* PdFeTi₆ [C2/m]: r2SCAN meta-GGA mean Bader charge (Ti) 0.60 e, mean Bader charge (Fe) -1.79 e, mean Bader charge (Pd) -1.84 e
* Be₁₇Ru₃ [Im3̄]: r2SCAN meta-GGA mean Bader charge (Ru) -6.32 e